| formula | symmetry | method | result |
|---|---|---|---|
| Ca₃NS | C2/c, monoclinic | r2SCAN meta-GGA | E_hull 79 meV per atom; cohesive energy (E_coh) 4.24 eV/atom; density ρ 2.37 g/cm3 |
| Np₂CeNa₃N₆ | C2/m, monoclinic | r2SCAN meta-GGA | E_hull 6 meV per atom |
| Ti4MoMn5 | P4/mmm | r2SCAN meta-GGA | E_hull 58 meV per atom |
| In12Ga6Bi | P-1 | r2SCAN meta-GGA | E_hull 63 meV per atom |
| AlMnV | I4mm, tetragonal | r2SCAN meta-GGA | E_hull 31 meV per atom |
| CrHf₂Si₂ | C2/m, monoclinic | r2SCAN meta-GGA | E_hull 50 meV per atom |
| MoCrCa₂O₆ | P2₁/c, monoclinic | r2SCAN+U | E_hull 4 meV per atom |
| La4RhGe | P21/m | r2SCAN meta-GGA | E_hull 78 meV per atom; DOS at E_F 0.87 per eV per atom; unrenormalised electronic heat capacity coefficient 12.24 mJ/(mol K²) |
| BiSr₅As₂ | I4/mcm, tetragonal | r2SCAN+rVV10 | E_hull 0.0 meV per atom; cohesive energy (E_coh) 3.55 eV/atom; SOC-corrected formation energy -1.246 eV/atom |
| IrNiAcO₆ | P312, trigonal | r2SCAN+U | E_hull 31 meV per atom; density ρ 7.78 g/cm3; SOC-corrected formation energy -1.743 eV/atom |
| BiPbO₂F | P3m1, trigonal | r2SCAN+rVV10 | E_hull 34 meV per atom |
| Ho₄DySm₃ | Pmn2₁, orthorhombic | r2SCAN meta-GGA | E_hull 13 meV per atom |
| In₂Zn₃Ba₃ | Cmcm, orthorhombic | r2SCAN meta-GGA | E_hull 62 meV per atom; DOS at E_F 0.58 per eV per atom; unrenormalised electronic heat capacity coefficient 10.88 mJ/(mol K²) |
| SnAgP₁₄ | Pnma, orthorhombic | r2SCAN meta-GGA | E_hull 19 meV per atom |
| AgPd₆Ni | P4/mmm, tetragonal | r2SCAN meta-GGA | E_hull 24 meV per atom |
| C14 Laves phase Ru₂Sm | - | r2SCAN meta-GGA | E_hull 0.0 meV per atom |